| Crystal | Space group | Case | Functional | Theoretical band gap [eV] |
|---|---|---|---|---|
| La4PS3 | I4/mmm | - | r2SCAN meta-GGA | 0.00 |
| HfZrSi4C6 | Cm | - | HSEsol | 1.11 |
| Cd6Se5Te | P31m | - | HSE06 hybrid DFT | 1.50 |
| Zr2MoRh | Fm-3m | - | HSE06 hybrid DFT | 0.00 |
| (10-10)-oriented Ti3Ni3GeSi2 surface | P-62m | 15.8 Å film | HSEsol | 0.00 |
| InGaAl3Sb5 | Cm | - | r2SCAN meta-GGA | 1.00 |
| (010)-oriented GaAlAsSb surface | Pmm2 | 10.5 Å film | DFT (PBEsol) | 0.36 |
| FrPbBi | Imm2 | (100) surface, 10.3 Å film | HSE12 | 1.07 |